formula	case	theory	remark	Et − Ev (+1/0), GaAs [eV]	thermodynamic transition level (+1/0), energy below the conduction band edge of GaAs [eV]	+1/0 CTL referenced to the VBM of amorphous HfO2 [eV]	(+1/0) charge transition level below the CBM of amorphous HfO2 [eV]	Et − Ev (0/-1), GaAs [eV]	thermodynamic transition level (0/-1), energy below the conduction band edge of GaAs [eV]
near-interface oxygen vacancy in the HfO2/Ga-terminated GaAs(001) stack	0.4 Å into the amorphous HfO2 from interface 2, the lower cation-terminated (001) face of GaAs against HfO2, at a site bonded to 2 Ga + 1 Hf	HSE06	one site in one model; one charge is only metastable; this method missed its lab check	-0.22	1.47	1.97	3.58	1.78	-0.53